| Compound | Space group | Case | Theory | Remark | Result |
|---|---|---|---|---|---|
| cubic Nb | Im-3m | [100] tensile deformation with full transverse and shear relaxation | DFT (r2SCAN) | not checked against measurements; approximate; only a few wavevectors were tested | true stress at the onset of the first instability (elastic) 7.36 GPa; engineering strain at which the crystal first becomes unstable in tension 5.0 % |
| HF adsorbed on bare Si(111), with adatoms and rest atoms (2×2) | - | coverage 0.65 per nm², reacted: split into F (on Si) and H (on Si), 1 F-H bond opened | r2SCAN+rVV10 | this method missed its lab check; other products may be lower | adsorption energy of the reacted state relative to the gas-phase molecule (negative if exothermic) -2.70 eV |
| gaseous MoO(Me-amd)2 | - | name: bis(N,N'-dimethylacetamidinato)oxomolybdenum | r2SCAN-D4//ωB97X-D3(BJ) | not checked against measurements; the ion is at best metastable | negative-ion vertical detachment energy 0.42 eV |
| Al(CH3CH(CH2)CH3)2(dmap) adsorbed on Al/Ni-terminated NiAl(110) | - | dmap: 1-dimethylamino-2-propoxide | r2SCAN+rVV10//rev-vdW-DF2 | the same calculation in rev-vdW-DF2 missed its lab check | Ead (negative = bound) -1.96 eV; reaction energy of formation from solid aluminum and the gases CH4, H2O, NH3 and H2 7.24 eV |
| gaseous SiMe3(NCO) | - | name: (isocyanato)trimethylsilane | binary-encounter-Bethe (BEB) theory on Hartree-Fock orbitals with an ωB97M-V threshold | not checked against measurements | total electron impact ionisation cross-section at 100 eV 15.2 Å²; total electron impact ionisation cross-section at 200 eV 12.3 Å²; total electron impact ionisation cross-section at 500 eV 7.26 Å²; total electron impact ionisation cross-section at 1000 eV 4.42 Å² |
| anatase TiO2 with 2 La for Ti and 1 O vacancy in 16 formula units | - | lowest arrangement found, stress-free, space group Pm, the ideal anatase cell's axes a ≤ b, single domain at 0 K and fixed strain | DFT (LDA) | the same calculation in r2SCAN+rVV10 missed its lab check; the anatase cell is partly reconstructed; functionals give different space groups; the cell is polar, so this may be a frozen ferroelectric's response | minimum eigenvalue of the total (electronic + ionic) dielectric tensor 23.9; intermediate principal value of the static permittivity tensor 37.1; max. principal static k-value 88.3 |
| amorphous indium zinc oxide with an atomic In:Zn ratio of 1:5 | - | Zn atom (bonded to 4 O at 1.95 to 2.06 Å), non-defective cell, melt-quench realization 2 | DFT (r2SCAN) | such values missed their lab check; a learned potential made the glass | ⁶⁷Zn quadrupole coupling constant (C_Q) 9.0 MHz; ηQ 0.62 |
| gaseous TeO(OH) | - | name: hydroxooxotellurium | r2SCAN-D4//ωB97X-D3(BJ) | not checked against measurements | vertical IE 8.77 eV; adiabatic IE 8.75 eV; electron affinity at the fixed neutral geometry 1.20 eV; EA_ad 1.52 eV; negative-ion vertical detachment energy 1.60 eV |
| gas-phase dissociation HfEtCl3⁻ → HfCl3⁻ + C2H5 | - | - | ωB97M-V//ωB97X-D3(BJ) | not checked against measurements | dissociation energy (T = 0 K) 2.63 eV |
| gas-phase dissociative ionization e⁻ + acnac → CH3CCHC(O)CH3 + NMe⁺ (rearranged) + 2 e⁻ | - | parent molecule: the neutral radical of the 4-methylamino-3-penten-2-onato ligand | r2SCAN-D4//ωB97X-D3(BJ) | not checked against measurements | thermodynamic threshold (T = 0 K) 11.50 eV |
| Si-N cleavage reaction in the SiN_x wet etch by aqueous NH3 (model cluster Si(NH2)2(OH)-NHSiH3) | - | 3 extra explicit H2O, [etchant] = 1 M, associative pathway | PBE0-D3(BJ)/SMD//B3LYP-D4 | this method missed its lab check | Gibbs free energy of association of the separated reactants into the reactant complex at 25 °C 9.9 kJ/mol; free energy of the Si–N bond-forming transition state TS1 relative to the isolated reactants at 25 °C 51.2 kJ/mol; relative Gibbs energy of intermediate 1 (adduct, 25 °C, separated reactants = 0) 46.0 kJ/mol; ΔG of TS2 vs. separated reactants (H transfer, 25 °C) 80.0 kJ/mol; G(INT2, adduct) − G(separated reactants) at 25 °C 83.1 kJ/mol; Int3 adduct free energy vs. free reactants (25 °C) 69.7 kJ/mol |
| amorphous InGaZnO4 quenched at 3 K/ps | - | In atom (bonded to 6 O; 3.39 Å from the defect) at an O vacancy holding two H (charge +2; as one H on metal and a hydroxyl; the missing O was bonded to 1 In, 1 Ga and 2 Zn; nearest metals Ga at 1.9 Å, Zn at 2.1 Å, Zn at 2.5 Å, In at 2.6 Å and Ga at 3.5 Å) | DFT (r2SCAN) | not checked against measurements; a learned potential made the glass; includes a lasting rearrangement of the glass; without the cell's charged background, about 0.2 eV higher per unit of positive charge; with the core hole its sign may differ | ΔEB(In 1s, initial state) with respect to the pristine-film In average 0.04 eV; In 1s binding energy shift without final-state effects, relative to the same atom in the absence of the defect -0.21 eV |
| adsorbed Au cluster of size n = 2 on Ag(111) | - | lowest-energy structure found, unreacted with the surface | RPBE | the same calculation in r2SCAN+rVV10 missed its lab check | energy released per atom when isolated adatoms aggregate into the cluster (positive if exothermic) 0.01 eV; binding energy of one atom to the rest of the adsorbed cluster, relative to an isolated adatom (positive if bound) 0.01 eV; excess energy per atom relative to the bulk metal 0.32 eV; Eb/n relative to isolated gas-phase atoms (positive = bound) 2.13 eV |
| cubic Rh | Fm-3m | freestanding 0.76 nm (100) film, slab of 4 atomic layers, ordered Cl adlayer (6.9 atoms/nm²) on the top surface, 300 K, transport along [011] | PBEsol on rescaled r2SCAN geometries | not checked against measurements | ballistic electrical conductance per unit transverse length 13.8 G₀/nm; G_ballistic/A 1.41 ×10¹⁵ S/m²; ballistic conductance per unit area normalised by its bulk value 0.606; conductivity ratio σ/σ_bulk assuming equal, constant relaxation times 0.360 |
| AlN | - | B_i | DD-RSH-CAM | a lower state may be missing; a charge may not be stable; this method missed its lab check on levels | E_ZPL (electron capture, initial charge +2) 3.28 eV; E_rel (e⁻ capture at q = +2) 1.42 eV; peak emission energy Eem for electron capture at charge +2 (if radiative) 1.86 eV; emission bandwidth at 300 K for electron capture by a center of charge +2 0.80 eV |
| neutral Ti atom interacting with a neutral Mn atom in vacuum | - | lowest potential curve found, separated-atom asymptote set to zero | scalar-relativistic MP2 | not checked against measurements | E_int at R = 0.25 Å 6363.0 eV; E_int at R = 0.3 Å 4077.6 eV; E_int at R = 0.35 Å 2728.3 eV; E_int at R = 0.4 Å 1907.4 eV; E_int at R = 0.45 Å 1387.6 eV; E_int at R = 0.5 Å 1028.4 eV |
| wurtzite AlN with Zn on 8.33% of the cation sites and Ti on 8.33% of the cation sites | - | (0001) film at -3% biaxial strain, one quasi-random Al40Zn4Ti4N48 cell | r2SCAN+rVV10 | not checked against measurements | unit-cell dimension a 3.043 Å; lattice parameter c 5.087 Å |
| EtOH/Ir(111) (clean surface) | - | 0.98 intact molecules per nm² | rev-vdW-DF2 | - | shortest bond length between an O atom of the adsorbate and an Ir atom of the surface 2.28 Å |
| monoclinic ZrHfO4 | Pc | (V_O–V_O) defect complex, ordered alloy, ground-state structure in each charge state | DD-r2SCAN | its two charges lie on unlike sites or axes; not checked against measurements | (1+/0) CTL above the VBM 4.34 eV; d(ET − EV)/dp, +1/0 level -5 meV/GPa; pressure coefficient of the (+1/0) transition level relative to the conduction band, as depth below the CBM 18 meV/GPa |
| single Rh atom on a pristine 2D GaS sheet, one monolayer thick and freestanding | - | - | HSE06+rVV10 on r2SCAN+rVV10 geometries | the same calculation in r2SCAN+rVV10 missed its lab check | −ΔE_ads at the most stable site, relative to the free atom 4.53 eV |
| Si36N22C28H54 model of a-SiCN:H at 39 at% H | - | reaction Si-H + H2S → Si-SH + H2 of one molecule with one Si-H bond, scission of one typical 1.5 Å bond, first shell of attacked Si: 1 H + 1 N + 2 C, of departing H: 1 Si | transition-state theory on r2SCAN+rVV10 | not checked against measurements; the glass is a bond-switching model; may be several orders of magnitude too high; no tunnelling or back reaction | log10(k/s⁻¹) at 25 °C, with the molecule already next to the bond -23.6; common logarithm of the rate per bond in s⁻¹ at sorption equilibrium with 1 bar of gas at 25 °C -23.8 |
| adlayer of CN on silicon-terminated RhSi (011) of MnP prototype (lattice constants b < a < c) | - | 1.58 nm² of surface per periodic cell | optB88-vdW//rev-vdW-DF2 | not checked against measurements | adlayer energy of formation normalized per adsorbate, 0.6 adsorbates per nm², reference gases CH4, NH3 and H2 2.31 eV; adlayer energy of formation normalized per adsorbate, 2.5 adsorbates per nm², reference gases CH4, NH3 and H2 2.40 eV; adlayer energy of formation normalized per adsorbate, 5.1 adsorbates per nm², reference gases CH4, NH3 and H2 2.52 eV; adlayer energy of formation normalized per adsorbate, 10.1 adsorbates per nm², reference gases CH4, NH3 and H2 2.65 eV |
| amorphous indium zinc oxide with an atomic In:Zn ratio of 1:3 | - | Zn atom (neighbours O at 1.95, 1.98 and 1.99 Å; H at 1.64 Å; nearest metal Zn at 2.77 Å; 1.64 Å from the defect) at an O vacancy holding two H (charge 0; as two H on metals; the missing O was bonded to 1 In and 3 Zn; nearest metals Zn at 1.9 Å, Zn at 2.1 Å, Zn at 2.2 Å, In at 2.3 Å and Zn at 3.0 Å) | LAK ΔSCF on r2SCAN geometries | not checked against measurements; a learned potential made the glass | Zn 2p core-level binding energy shift relative to the Zn average in the defect-free film -0.03 eV |
| amorphous In-Ga-Zn oxide (In:Ga:Zn = 1:3:6) | - | Zn atom (bonded to 4 O at 1.93 to 2.00 Å), defect-free, quenched sample 4 | HSE06 on r2SCAN geometries | such values missed their lab check; a learned potential made the glass | ⁶⁷Zn quadrupole coupling constant (C_Q) 8.7 MHz |
| neutral H atom interacting with a neutral B atom in vacuum | - | lowest potential curve found, separated-atom asymptote set to zero | scalar-relativistic MP2 | not checked against measurements | E_int at R = 0.6 Å 11.14 eV; E_int at R = 0.7 Å 4.481 eV; E_int at R = 0.8 Å 0.626 eV; E_int at R = 0.9 Å -1.563 eV; E_int at R = 1 Å -2.744 eV |
| freestanding HfO2 membrane with (111) faces and 2 cation layers, derived from the polar oIII polymorph (Pca2_1) | - | c as the polar axis, uptake of 4 H2O per surface plus transfer of 1 H⁺ from the positive to the negative surface, cell area 45 Å² | r2SCAN+rVV10 | not checked against measurements | mean d(M–O_3c) at the P⁺ surface 2.12 Å; average q_Bader of O bound to 3 cations (P+ face) -1.31 e; mean d(M–O_4c) at the P⁺ surface 2.16 Å; average q_Bader of O bound to 4 cations (P+ face) -1.33 e; mean bond length ⟨d⟩ between OH and its 1 cation neighbour on the face with positive bound charge 2.10 Å; mean Bader charge of OH ligands bound to 1 cation on the face at the positive end of the polarization -0.68 e |
| gaseous HfF3(NH2) | - | name: amidotrifluorohafnium | ωB97X-D3(BJ) | - | q_Hirshfeld(Hf) 0.98 e; q_Hirshfeld per F atom -0.28 e; Hirshfeld charge on the NH2 ligand -0.14 e |
| fluorine incorporated in place of oxygen in an amorphous In-Ga-O network (In-to-Ga ratio of 1 to 2) | - | O site originally coordinated by two Ga (1.89, 2.10 Å) and two In (2.21, 2.24 Å), Fermi level at the CBM, relative to ½F2 and ½O2 | hybrid DFT (HSE06) | a learned potential made the glass; not checked against measurements; one site in one model | E_f (q = +1) -0.98 eV |
| ZrO2 in the tetragonal P42/nmc phase with 6.25% cerium substitution on the cation sublattice | - | in-plane lattice fixed to the polar phase's (111) plane at 0% biaxial strain, most stable orientation of this phase, one Zr30Ce2O64 special quasirandom structure | DFT (LDA) | the same calculation in r2SCAN+rVV10 missed its lab check | tr(ε^S)/3 (static, relative) 40.2; static ε^S33 in the film frame, fourfold axis at ~55° to the film normal 39.2; minimum principal static dielectric constant (clamped, constant strain) 21.5; intermediate principal value of the clamped static dielectric tensor 48.3; largest principal static relative permittivity ε^S 50.9 |
| SrHfO3 (perovskite, 8 f.u.) with 1 Ga-for-Hf and 1 Ta-for-Hf substitutions | - | most stable configuration found, cell and ions fully relaxed, P-1 symmetry | DFT (PBEsol) | not checked against measurements | lowest zone-centre optical mode frequency (40-atom cell, LO–TO splitting neglected) 67 cm-1; max. optical phonon freq. at Γ (40-atom cell, no NAC) 831 cm-1 |
| neutral Sn atom interacting with a neutral La atom in vacuum | - | in the lowest electronic state located | scalar-relativistic r2SCAN | - | excitation energy from the lowest to the next electron configuration found at 0.35 Å 0.77 eV; excitation energy from the lowest to the next electron configuration found at 0.6 Å 0.17 eV; excitation energy from the lowest to the next electron configuration found at 0.7 Å 0.12 eV; excitation energy from the lowest to the next electron configuration found at 0.8 Å 0.40 eV; excitation energy from the lowest to the next electron configuration found at 0.9 Å 0.09 eV; excitation energy from the lowest to the next electron configuration found at 1 Å 0.12 eV |
| alpha-AlF3 (01-12) slab with one surplus AlF3 formula unit on the surface | - | ligand transfer F* + BCl3 → Cl* + BFCl2, which hands Cl to the added Al atom (originally bonded to 5 F; already with 2 Cl in place of as many F), simulation cell with a 1.92 nm² cross-section parallel to the surface | rev-vdW-DF2//r2SCAN+rVV10 | not checked against measurements; other bonds change too; the product has a lower form | reaction energy at infinite separation of both reactants and products 0.30 eV; E_des(product) 0.16 eV |